DFT results

compound, space group, system, experiment, theory, result
Be₂SiO₄, "P-1, No. 2", -, "Be2SiO4 (phenacite, R-3): formation enthalpy = -2143 kJ/mol (298 K)", r2SCAN, formation energy from the elements -2.98 eV per atom
BaAg₂GeS₄, "I222, No. 23", (100) face, -, r²SCAN+rVV10, valence band maximum below the vacuum level 5.36 eV
ordered W₀.₅Mo₀.₅O₃, "P3, No. 143", neutral V_O center, -, r2SCAN, ΔM_tot per vacancy 0.00 μ_B
ordered WSe₁.₅S₀.₅, "P6₃/mmc, No. 194", -, -, HSE06, calculated energy gap 1.68 eV
LaPtP, "P-6m2, No. 187", (10-11) face, -, r2SCAN, ΔE_H* (r2SCAN) -0.75 eV
Tl₂MgTe₂, "Ibam, No. 72", -, -, r²SCAN+rVV10, effective static dielectric constant seen by a point charge 22.1
CuMg₂InSe₄, "Cm, No. 8", neutral V_Cu center, -, r²SCAN+rVV10, ΔM_tot per vacancy 0.62 μ_B
Ca₃MgHfSi₃O₁₂, "Ia-3, No. 206", -, -, "r²SCAN+U ΔSCF, scaled to measurement", "estimated E_abs (Ce³⁺, lowest 4f→5d) 2.72 eV"
Mg10Mn3O16, C2/m, -, -, r²SCANh, cell volume per atom 9.9 Å3/atom
ZrCo₂Si₂, "I4/mmm, No. 139", -, -, r2SCAN, "rms Fermi velocity 4.96 10⁵ m/s; ωp (E ∥ a) 3.76 eV; plasma energy along the b direction 3.76 eV; ħω_p,c 5.58 eV"
ZnGeF6, R-3, -, -, r²SCAN+rVV10, cell volume per atom 11.3 Å3/atom
Rb₂AgTbCl₆, "Fm-3m, No. 225", -, -, r²SCAN+rVV10, formation energy from the elements -2.16 eV per atom
Lu3Al3Ti2O12, Ia-3d, -, -, r2SCAN, mass per unit volume 6.65 g cm⁻³; E_compound − E_competing phases 31 meV per atom; cohesive energy of the solid 6.84 eV per atom
Ti2MnCo3, R-3m, (10-17) surface, -, r2SCAN, E_surf 2.44 J m-2
Y₃Ni₈, "Im-3m, No. 229", -, -, r2SCAN, formation energy from the elements -0.32 eV per atom
SiAs₂, "Pnma, No. 62", Hᵢ center, -, "the study of a defect (r²SCAN+rVV10, against HSE06's band edges)", mid-gap defect formation energy in the most favourable chemical-potential limit 1.53 eV